Calculated properties

CrIr3 [Pm-3m], (3 1 1) facet, 5.7-Å-thick slab / PBEsol / work function: 4.84 eV
Ru3TaTi2 [Cmmm], (0 1 0) facet, 13.0-Å-thick slab / r²SCAN / work function: 4.58 eV
Y2Ni2Sn, (010) film, about 11 Å thick / PBEsol / work function: 3.94 eV
AuCu2InSn4 [P-3m1], (10-10) facet, 11.3-Å-thick slab / BEEF-vdW / work function: 4.28 eV
tricopper silicide [Pm-3m], (1 1 1) facet, 10.4-Å-thick slab / BEEF-vdW / work function: 4.98 eV
GaNbPd [I4mm], (1 1 0) facet, 10.2-Å-thick slab / HISS / work function: 4.30 eV
Al2MgSe4, Cd substitutional on Al in a sheet, 1/8 substitution / PBEsol (remark: doubtful) / work function: 5.84 eV
Sc3Zr [P4/mmm], (1 1 0) facet, 4.5-Å-thick slab / HSE06 / work function: 2.83 eV
HfNiGe2 [Pmn21], (100) surface, 3.9 Å film / r²SCAN / work function: 4.96 eV
PdAg4Sn [C2/m], (110) surface, 7.6 Å film / TM / work function: 4.40 eV
In2LaYZn2 [P-3m1], (11-20) facet, 9.3-Å-thick slab / vdW-DF3-opt2 / work function: 3.88 eV
AgAu2CuSn2 [Cmme], (1 1 0) facet, 10.6-Å-thick slab / vdW-DF-C09 / work function: 4.46 eV